Computed values

CdPd, (110)-oriented film, ca. 11 Å thick, outermost cadmium exchanged for silver by r2SCAN meta-GGA (remark: doubtful) → density of states within about 0.2 eV of the Fermi level 0.299 states/eV per atom
MoTa₃W₂ (112̄0) surface (No. 156), slab thickness = 6.8 Å by r2SCAN+SOC (remark: doubtful) → density of states within about 0.2 eV of the Fermi level 0.934 states/eV per atom
L12 CoPt₃ (111) surface, slab thickness = 4.4 Å by HSE06 hybrid DFT → density of states within about 0.2 eV of the Fermi level 0.355 states/eV per atom, spin polarisation near the Fermi level -12.22 %, largest spin moment on one atom 2.583 μB
N₅Nb₄ (100) surface (No. 87), slab thickness = 3.4 Å by DFT (PBEsol) → density of states within about 0.2 eV of the Fermi level 0.387 states/eV per atom
Cu3Sn (P63/mmc) by r2SCAN meta-GGA → density of states within about 0.2 eV of the Fermi level 0.248 states/eV per atom
Al₃Co (0001) surface (No. 194), slab thickness = 15.0 Å by DFT (PBEsol) → density of states within about 0.2 eV of the Fermi level 0.507 states/eV per atom
AlCoCuIr, (110)-oriented film, ca. 8 Å thick, outermost aluminum exchanged for ruthenium by HSE06 hybrid DFT → density of states within about 0.2 eV of the Fermi level 0.307 states/eV per atom, spin polarisation near the Fermi level -34.46 %, largest spin moment on one atom 2.284 μB
Sb₆Y₅Zr (010) surface (No. 12), slab thickness = 6.4 Å by r2SCAN+SOC → density of states within about 0.2 eV of the Fermi level 0.585 states/eV per atom
Pt₂W (010) surface (No. 71), slab thickness = 3.9 Å by r2SCAN meta-GGA → density of states within about 0.2 eV of the Fermi level 1.113 states/eV per atom
Ag₂Cu (001) surface (No. 129), slab thickness = 11.1 Å by HSE06 hybrid DFT → density of states within about 0.2 eV of the Fermi level 0.252 states/eV per atom
ClHSc (No. 166), freestanding sheet, 1-layer-thick film by rVV10 → density of states within about 0.2 eV of the Fermi level 0.223 states/eV per atom
Ge₄Pt₂Rh (010) surface (No. 12), slab thickness = 8.4 Å by WC → density of states within about 0.2 eV of the Fermi level 0.450 states/eV per atom
La2NiCuGe2 (P-6m2), (11-20) surface, 4.2 Å film by HISS+SOC → density of states within about 0.2 eV of the Fermi level 0.359 states/eV per atom
PtAs (P63/mmc), (10-10) surface, 6.7 Å film by r2SCAN+D3(BJ) → density of states within about 0.2 eV of the Fermi level 0.600 states/eV per atom
Cu₃Pd (100) surface (No. 139), slab thickness = 9.2 Å by r2SCAN meta-GGA → density of states within about 0.2 eV of the Fermi level 0.277 states/eV per atom
CeHg₃ (No. 194) by PBEsol+SOC → density of states within about 0.2 eV of the Fermi level 2.640 states/eV per atom, largest spin moment on one atom 0.662 μB, largest orbital moment on one atom, in size 0.718 μB